Calculated properties

parallel bilayer of Bi2SeTe2 in AbCaB BcAbC stacking, stacking written from the bottom layer up, anion sites capitalized by rev-vdW-DF2 (remark: not checked against measurements; sensitive to the choice of valence shells) -> energy relative to AbCaB CaBcA stacking 140.57 meV per unit cell, interlayer spacing d (between the facing atomic planes) 3.877 Å
Rh(acac)(cod) adsorbed on Rh(111) precovered with 7.6 O per nm², 1.57 nm² cell, acac: acetylacetonate, cod: 1,5-cyclooctadiene by RPBE//rev-vdW-DF2 (remark: the same calculation in rev-vdW-DF2 missed its lab check on clean surfaces; the layer rearranges into a higher form than its reference, and a lower one may exist; the layer has a lower arrangement that the search missed; the search may have missed a lower arrangement of the layer) -> ΔE$_{ads}$ (negative for stable adsorption) 1.23 eV, E$_{ads}$ − E$_{ads}$(clean surface), positive if weaker 0.72 eV
YF3(010) with one added YF3 unit, reaction Y* + 3 F* + 3 CH4(g) → Y(CH3)3(g) + 3 HF(g) at the added Y atom (originally bonded to 6 F), 1.66 nm² cell by ωB97M-V//r²SCAN+rVV10 (remark: r2SCAN+rVV10 missed its lab check on which materials etch) -> net reaction energy per atom removed 11.61 eV
amorphous indium gallium oxide with an atomic In:Ga ratio of 2:1, O atom (bonded to 3 In and 1 Ga; 3.98 Å from the defect) at interstitial H (charge -1; as a hydroxyl; nearest metals Ga at 2.4 Å, In at 2.5 Å, In at 2.7 Å, In at 2.9 Å and In at 3.0 Å) by DFT-r2SCAN (remark: not checked against measurements; a learned potential made the glass; the structure isn't a minimum in HSE06; it may ionize in a larger cell; metals trap two of the electrons, and in HSE06 such forms are almost never as stable as charge +1; without the cell's charged background, about 0.2 eV higher per unit of positive charge; with the core hole its sign may differ) -> ΔE$_{B}$(O 1s, initial state) with respect to the pristine-film O average 0.25 eV, O 1s binding energy shift without final-state effects, relative to the same atom in the absence of the defect -0.10 eV
gas-phase insertion pathway from ZrCl$_{4}$ + GeH$_{2}$ to Zr(GeH$_{2}$Cl)Cl$_{3}$ by PBE0-D3(BJ)//ωB97X-D3(BJ) (remark: the same calculation in ωB97M-V missed its lab check on transition metals' reaction enthalpies; the bond is only partly broken in the product) -> molar reaction enthalpy Δ$_{r}$H at T = 298 K -104.1 kJ/mol
As1 Ga1, arsenic antisite on the gallium site next to boron at the gallium position, ground-state configuration in each charge state by DFT-HSE06 -> relaxation volume for q = +1, E$_{F}$ at the VBM -14.9 Å3, relaxation volume for q = +1, E$_{F}$ at the CBM 3.9 Å3, biaxial strain coefficient of the defect formation energy ((001) plane, tensile positive), lowest value over all orientations, charge state +1, Fermi energy at the valence-band edge 56 meV/%, biaxial strain coefficient of the defect formation energy ((001) plane, tensile positive), highest value over all orientations, charge state +1, Fermi energy at the valence-band edge 87 meV/%, dE_f/dε for uniaxial stress ∥ [110] (ε > 0 in tension, q = +1, E$_{F}$ = E$_{VBM}$, min. over orientations) -6 meV/%, max. dE_f/dε over orientations (uniaxial stress ∥ [110], tensile ε > 0, q = +1, E$_{F}$ = E$_{VBM}$) 60 meV/%
vacant O site near the junction of GeO$_{2}$ with the (001) surface of Ge, 2.1 Å into the amorphous GeO2 from interface 1, total charge 0, reaction: Ge-Ge + HF → Ge-F + H-Ge by HSE06 + transition-state theory with a kT/h prefactor (remark: one path at one site in one model; the reactants have a lower arrangement; not checked against measurements) -> log10 of the ZPE-corrected forward rate constant in s⁻¹ at 125 °C -12.6, log10 of the ZPE-corrected forward rate constant in s⁻¹ at 400 °C -1.9
diffusion of subsurface B toward the Al-terminated NiAl(100) surface, θ_B = 1.5 nm⁻², IS: lowest subsurface minimum at depth ≤ 2.15 Å, FS: lowest on-surface minimum by BEEF-vdW + harmonic transition-state theory on rescaled rev-vdW-DF2 geometries and vibrations (remark: not checked against measurements; a host atom moved far off its site; metastable, as a structure with a displaced host atom lies lower; the saddle leads to a state with a displaced host atom) -> log₁₀(k/s⁻¹) at 200 °C 9.3, log₁₀(k/s⁻¹) at 300 °C 10.0, log₁₀(k/s⁻¹) at 400 °C 10.4
gas-phase abstraction Ru(MeCp)2 + H → Ru(cyclo[C(CH2)CHCHCHCH])(MeCp) + H2 by ωB97M-V//ωB97X-D3(BJ) (remark: this method missed its lab check on transition metals' reaction enthalpies) -> molar reaction enthalpy Δ$_{r}$H at T = 298 K -41.0 kJ/mol, reaction Gibbs energy Δ$_{r}$G at 100 °C and 1 bar -50.1 kJ/mol, reaction Gibbs energy Δ$_{r}$G at 200 °C and 1 bar -52.8 kJ/mol, reaction Gibbs energy Δ$_{r}$G at 300 °C and 1 bar -55.6 kJ/mol, reaction Gibbs energy Δ$_{r}$G at 400 °C and 1 bar -58.5 kJ/mol
elementary step Ta(CH$_{3}$)(NH)Cl$_{2}$(ad) → Ta(NH)Cl$_{2}$(ad) + CH$_{3}$(ad) on ε-TaN(10-11) terminated by N atoms by harmonic transition-state theory on r²SCAN+rVV10//rev-vdW-DF2 (remark: the same calculation in rev-vdW-DF2 missed its lab check on barriers; the barrier may be far too high, as the path may not begin at the reactant's lowest pose; DFT didn't follow the whole path) -> log₁₀ of the forward rate constant k$_{f}$ (s⁻¹) at 200 °C 5.5, log₁₀ of the forward rate constant k$_{f}$ (s⁻¹) at 300 °C 6.7, log₁₀ of the forward rate constant k$_{f}$ (s⁻¹) at 400 °C 7.6, log10 of the reverse reaction rate per site in s⁻¹ at unit coverages and 300 °C 0.5
Al1 N1, calcium at the aluminum position next to hafnium at the aluminum position, ground-state configuration in each charge state by DFT-HSE06 (remark: its two charges lie on unlike sites or axes; not checked against measurements) -> CTL (+1/0) referenced to the valence band edge, cell volume changed hydrostatically by -1.5% 0.619 eV, CTL (+1/0) referenced to the valence band edge, cell volume changed hydrostatically by +1.5% 0.604 eV, Fermi level above E$_{V}$ at which the stable charge state changes between +1 and 0, with -2% biaxial strain in the (001) plane 0.805 eV, Fermi level above E$_{V}$ at which the stable charge state changes between +1 and 0, with +2% biaxial strain in the (001) plane 0.419 eV, (+1/0) charge transition level above the VBM at -1% strain under uniaxial stress along [100], most favorable defect orientation 0.660 eV, (+1/0) charge transition level above the VBM at +1% strain under uniaxial stress along [100], most favorable defect orientation 0.592 eV
amorphous multicomponent oxide with In, Ga and Zn cations in a mole ratio of 2:1:3, O atom (bonded to 1 In, 1 Ga and 1 Zn; 2.69 Å from the defect) at interstitial H (charge +1; as a hydroxyl; nearest metals Zn at 2.3 Å, Zn at 2.5 Å, Zn at 2.5 Å, Zn at 2.6 Å and Ga at 2.8 Å) by LAK on r²SCAN geometries (remark: such values missed their lab check; a learned potential made the glass) -> ¹⁷O quadrupole coupling constant (C_Q) 3.62 MHz
alpha-quartz SiO$_{2}$ in P3$_{2}$21, no. 154, zirconium at the silicon position next to zirconium at the silicon position, charge -1, spin 1/2, about C1 symmetry, nucleus: O with 2 Si at 1.61 to 1.62 Å, 3.58 Å from the atom with the most spin by DFT-HSE06 (remark: a lower, rearranged state exists) -> l = 1 component of the spin population in the atom's PAW sphere 0.003 electrons
otherwise adsorbate-free β2(2×4) InAs(001), reaction CH3* → CH3(g) (desorption of a radical) at a surface As atom, a neighbouring As bears nothing, the dimer is a top one, 2.96 nm² cell by HSE06-D3(BJ)//r²SCAN+rVV10 (remark: not checked against measurements) -> desorption energy 1.66 eV
transition state of the gas-phase protolysis Al(CH3CH(CH3)O)(CH3)2 + CH3OH → Al(CH3O)(CH3)2 + CH3CH(CH3)OH, on the singlet potential energy surface by ωB97X-D3(BJ) -> H-O distance (forming bond) 1.23 Å, H–O Mayer bond order (forming bond) 0.44
amorphous In-Ga-Zn oxide (In:Ga:Zn = 1:1:4), O atom (bonded to 1 In and 3 Zn; 3.86 Å from the defect) at interstitial H (charge +1; as a hydroxyl; nearest metals Zn at 2.4 Å, Zn at 2.5 Å, Zn at 2.5 Å, Zn at 2.7 Å and In at 3.2 Å) by HSE06 on r²SCAN geometries (remark: such values missed their lab check; a learned potential made the glass; the sign means little, as η is near 1) -> ¹⁷O quadrupole coupling constant (C_Q) -1.15 MHz
amorphous In-Ga-Zn oxide (In:Ga:Zn = 1:3:6), O atom (bonded to 2 Ga and 1 Zn; 2.97 Å from the defect) at an O vacancy (charge 0; the missing O was bonded to 1 Ga and 3 Zn; nearest metals Ga at 1.6 Å, Zn at 1.6 Å, Zn at 2.1 Å, Zn at 2.4 Å and Ga at 3.4 Å) by DFT-r2SCAN (remark: such values missed their lab check; a learned potential made the glass) -> ¹⁷O quadrupole coupling constant (C_Q) 4.97 MHz, EFG asymmetry parameter η 0.45
one additional Ar atom incorporated in an amorphous TiN matrix, mean across supercells by DFT-r2SCAN (remark: not checked against measurements; the glass itself settled at a site, which makes this unsure; a most stable site has a host atom moved to another place, and a lower one may have been missed; leaves out a cell with no converged saddle; a learned potential made the glass) -> zero-point shift in the diffusion activation energy 0.00 eV
reaction NiCl* + H* → Ni* + HCl* on Ni/Si-terminated NiSi(010) (axes b < a < c) by optB88-vdW//rev-vdW-DF2 (remark: the same calculation in rev-vdW-DF2 missed its lab check; the surface itself rearranges) -> barrier height from the separately adsorbed reactants 1.60 eV
amorphous In-Ga-Zn oxide (In:Ga:Zn = 1:1:2), Ga atom (bonded to 5 O; 3.32 Å from the defect) at an O vacancy (charge +2; the missing O was bonded to 4 In; nearest metals In at 2.3 Å, In at 2.4 Å, In at 2.4 Å, Zn at 2.8 Å and In at 3.3 Å) by DFT-r2SCAN (remark: such values missed their lab check; a learned potential made the glass; includes a lasting rearrangement of the glass) -> C_Q(⁷¹Ga) 16.6 MHz, EFG asymmetry parameter η 0.77
SiMe3(NMe2) adsorbed on bare tetragonal SrTiO3(001), TiO2-ended, coverage 0.83 per nm², reacted: split into SiC4H12N (on O and Ti) and CH3 (on Ti), 1 Si-C bond opened by ωB97M-V//r²SCAN+rVV10 (remark: not checked against measurements; the real surface's reconstruction is left out; other products may be lower) -> energy change on reactive adsorption of the gas-phase molecule (negative if exothermic) -1.90 eV
amorphous indium zinc oxide with an atomic In:Zn ratio of 1:5, O atom (bonded to 2 In and 1 Zn; to 3 In and 1 Zn without the defect; 2.39 Å from the defect) at an O vacancy (charge +2; the missing O was bonded to 3 In and 1 Zn; nearest metals In at 2.3 Å, In at 2.4 Å, In at 2.7 Å, Zn at 2.8 Å and Zn at 3.2 Å) by DFT-r2SCAN (remark: such values missed their lab check; a learned potential made the glass) -> ¹⁷O quadrupole coupling constant (C_Q) 6.60 MHz, EFG asymmetry parameter η 0.11
free-standing (211) slab of antipolar orthorhombic (Pbca) Hf$_{0.5}$Zr$_{0.5}$O$_{2}$ with 5 cation layers, indexing cell: 10.0 × 5.2 × 5.1 Å, cation order: alternating Hf/Zr planes, biaxial strain: -1.5%, adsorbates: none by one-shot HSE06 on r²SCAN+rVV10 orbitals and geometries (remark: not checked against measurements) -> γ$_{surf}$ (mean of both faces, relative to the equally strained crystal) 1.10 J m⁻², energy relative to the unstrained bulk monoclinic (P21/c) phase 376.9 meV per cation, energy of the bulk counterpart under the same strain above the strain-free bulk P21/c phase 75.3 meV per cation
amorphous HfO2 between Ti3AlC(001) electrodes, Al atom (bonded to 1 N at 1.84 Å and 7 Ti at 2.79 to 3.17 Å; bonded to the added N; in the electrode's outer plane) at N on O's site (1.6 Å into the amorphous HfO2 from the electrode's outer plane) in a stack by LAK ΔSCF on r²SCAN geometries (remark: atoms' shifts narrowly missed their lab check; one small model of the interface; the stack's own moments are left out; the frozen core made Al's shifts 12% off in test molecules) -> Al 2p core-level shift (CLS) referenced to the same atom in the defect-free cell -0.45 eV
B3-type AlN with cation-site occupancies of 25% Zn and 25% Sn, relaxed lattice parameters and positions (zero stress), one Al$_{24}$Zn$_{12}$Sn$_{12}$N$_{48}$ SQS, no configurational averaging by DFT-PBEsol (remark: not checked against measurements) -> relative energy with respect to the wurtzite phase 1.4 meV per formula unit
SiF$_{2}$(OH)(CH$_{3}$) + H$_{3}$PO$_{4}$ reaction leading to CH$_{4}$ + SiF$_{2}$(OH)(OP(O)(OH)$_{2}$) in an aqueous medium, undissociated solutes at 1 mol L⁻¹ in pure water, no explicit solvent molecules by LC-ωPBE-D3(BJ)/SMD//B3LYP-D4 (remark: checked against only a few measurements) -> ΔG at 25 °C -63.1 kJ/mol
H_i in a-In-Sn-O (In:Sn = 5:1), 155-atom model no. 5, E$_{F}$ = E$_{CBM}$, chemical potential from ½H$_{2}$ by DD-PBE0 (remark: a learned potential made the glass; the activation energy is too high, to judge by measurements on In-Ga-Zn oxides) -> ΔE$_{f}$(min) + ΔE$_{m}$(long-range) for charge state +1 -0.01 eV
an extra Ir atom in amorphous GeSe, mean over cells' lowest sites by r²SCAN+rVV10 on r²SCAN geometries (remark: not checked against measurements; a learned potential made the glass) -> (3+/1+) defect level above the top of the valence band 0.09 eV, (1+/1−) defect level above the top of the valence band 0.53 eV
amorphous multicomponent oxide with In, Ga and Zn cations in a mole ratio of 5:1:6, In atom (with a share of the trapped electrons; neighbours O at 2.11, 2.14, 2.20 and 2.38 Å; nearest metal Ga at 2.75 Å; 5.27 Å from the defect) at interstitial H (charge -1; as a hydroxyl; nearest metals Zn at 2.4 Å, Zn at 2.4 Å, Zn at 2.4 Å, Ga at 2.6 Å and In at 2.7 Å) by LAK on r²SCAN geometries (remark: such values missed their lab check, which had only other elements; a learned potential made the glass; it may ionize in a larger cell; metals trap two of the electrons, and in HSE06 such forms are almost never as stable as charge +1; includes a lasting rearrangement of the glass) -> ¹¹⁵In quadrupolar coupling constant C_Q 85 MHz, EFG asymmetry parameter η 0.54
Ti on Si's site near the interface of SiO2 on the polar faces of 4H-SiC, 1.3 Å into the 4H-SiC from interface 2, the C face, (000-1), of 4H-SiC against SiO2, at a site bonded to 4 C by DFT-HSE06 (remark: one site in one model; its depth differs with its charge) -> net spin magnetic moment in charge state -2 0.00 μB, d(Ti–O), shortest bond of the Ti atom, q = -2 1.880 Å, IAO-based partial atomic charge on Ti at total charge -2 1.36 e
product complex of the gas-phase protolysis InCp + CH3SH → In(CH3S) + CpH, S = 0 by r²SCAN-D4//ωB97X-D3(BJ) (remark: not checked against measurements) -> enthalpy relative to the separated reactants at 298 K 19.0 kJ/mol
second intermediate in the aqueous cleavage of the Si-Si bond of SiF-Si at a corner of a ten-atom cage cut from silicon and capped with H, as on a (111) face (a cluster model of silicon) by acid hydrolysis with H3O⁺, 3 further explicit waters, etchant at 1 mol/L, associative path; at this point: with the bond broken and a new group on the center by ωB97M-V/SMD//B3LYP-D4 -> partial charge on the central Si from IAO population analysis 1.13 e, intrinsic atomic orbital (IAO) charge of the departing silicon -0.21 e, bond order (Wiberg) of the new Si–O linkage 0.73